DFT results

Compound, System, Method, Remark, Log10 of the prefactor of the reaction from the adsorbed state in s⁻¹ (250 °C), Log10 of the rate constant of the reaction from the adsorbed state in s⁻¹ (250 °C)
amorphous SiO2 with 4.1 OH/nm², "reaction Mo(CO)6 → Mo(CO)5* + CO at a full inhibitor layer of trimethoxy(phenyl)silane (bound by SiPh(OMe)3 + H* → SiC8H11O2* + CH4O; 2.1 per nm²), A = 1.45 nm², P = 10 Pa", transition-state theory on r2SCAN+rVV10, "not checked against measurements; from a constrained structure, not a true saddle; one patch of a glass that a learned potential made; the slab has a lower form; with estimated vibrations", 12.1, -4.9